TlNa2Bi (Pmmn) was studied in vdW-DF-cx, where its formation energy equals -0.33 eV per atom.
GaAlAsSb (P2/m) was studied in AM05 (remark: doubtful: it includes the strain energy of another functional's geometry), where its formation energy equals -0.04 eV per atom.
Within r2SCAN+D3(BJ), CH$_7$P$_7$S$_4$ (#7) is found to have a formation energy of 0.04 eV per atom.
Within r2SCAN+D3(BJ), WNb$_5$Al$_2$ (#115) (remark: doubtful: it includes the strain energy of another functional's geometry) is found to have a formation energy of -0.19 eV per atom.
Sr$_2$CaIrO$_6$ (#14) was studied in MACE-MPA-0 (machine-learned potential) (remark: not the ground state), where its formation energy equals -2.28 eV per atom.
Within PBEsol, a freestanding sheet of Sn$_2$ZrS$_6$ is found to have a formation energy of -0.77 eV per atom.
Within LDA, CrFe$_2$Ru (#139) (remark: doubtful: it includes the strain energy of another functional's geometry) is found to have a formation energy of 0.03 eV per atom.
Ti$_5$In$_{11}$ (#99) was studied in OFR2, where its formation energy equals -0.13 eV per atom.
Within PET-OMat-S (machine-learned potential), CrRu2ZnCd (Pmmn) is found to have a formation energy of 0.10 eV per atom.
Zn$_3$STe$_2$ (#156) was studied in PBEsol+D3(BJ) (remark: doubtful: it includes the strain energy of another functional's geometry), where its formation energy equals -0.43 eV per atom.
Ta$_4$VTi$_5$ (#123) was studied in r2SCAN, where its formation energy equals 0.14 eV per atom.
Zr$_3$TiSe$_8$ (#65) was studied in r2SCAN, where its formation energy equals -1.36 eV per atom.
Sn$_3$In$_6$Te$_{11}$Se (#8) was studied in r2SCAN+rVV10, where its formation energy equals -0.36 eV per atom.
Cs$_4$RbAuO$_2$S (#123) was studied in r2SCAN, where its formation energy equals -1.15 eV per atom.
moissanite-6H (SiC) (started as P63mc (form 1)) was studied in r2SCAN, where its formation energy equals -0.36 eV per atom. Measurements on it find a formation enthalpy of -65.2 kJ/mol (6H, 298 K).
Within PBEsol, Zn$_2$Cd$_2$S$_2$TeSe (#123) is found to have a formation energy of -0.30 eV per atom.
PdAu$_6$Ga (#139) was studied in vdW-DF-C09, where its formation energy equals -0.12 eV per atom.
Re$_3$S$_4$Te$_2$ (#156) was studied in r2SCAN+rVV10 (remark: doubtful: it includes the strain energy of another functional's geometry), where its formation energy equals -0.16 eV per atom.
Within r2SCAN, AlNi2Cu5 (C2/m) is found to have a formation energy of -0.13 eV per atom.
Within MS-PBEl, ZrTi$_3$Se$_6$Te$_2$ (#156) (remark: doubtful: it includes the strain energy of another functional's geometry) is found to have a formation energy of -1.09 eV per atom.
Ba3GeAlSn2 (Imm2) was studied in PET-MAD-S 1.6 (machine-learned potential), where its formation energy equals -0.71 eV per atom.
MnPtGe (#194) was studied in LDA, where its formation energy equals -0.18 eV per atom.
Within HSE06, MoMn2Ga (Fm-3m) (remark: doubtful: it includes the strain energy of another functional's geometry) is found to have a formation energy of 0.04 eV per atom.
Pb6Si3C (R3m) was studied in r2SCAN, where its formation energy equals 0.66 eV per atom.
Within HSE06, MgYAg$_2$ (#194) (remark: doubtful: it includes the strain energy of another functional's geometry) is found to have a formation energy of -0.30 eV per atom.
Within SevenNet-l3i5 (machine-learned potential), Eu2Ni3 (P-3m1) (remark: doubtful: it relaxed to a cell whose proportions differ from the given one's by over 8%) is found to have a formation energy of -0.24 eV per atom.
Cd$_2$SO$_4$ (#13) was studied in MACE-MPA-0+D3(BJ) (machine-learned potential) (remark: doubtful), where its formation energy equals -1.37 eV per atom.
Hf$_2$VNi$_3$ (#166) was studied in r2SCAN, where its formation energy equals -0.34 eV per atom.
MgGdPd$_4$In$_2$ (#166) was studied in MACE-MPA-0 (machine-learned potential), where its formation energy equals -0.71 eV per atom.
InAl$_3$N$_2$P$_2$ (#156) was studied in HSE06 (remark: doubtful: it includes the strain energy of another functional's geometry), where its formation energy equals -0.46 eV per atom.
Fe$_3$Co$_2$Ni$_5$ (#156) was studied in MACE-MPA-0 (machine-learned potential), where its formation energy equals 0.02 eV per atom.
HfTa$_3$W$_4$ (#123) was studied in PET-OMat-S (machine-learned potential), where its formation energy equals -0.02 eV per atom.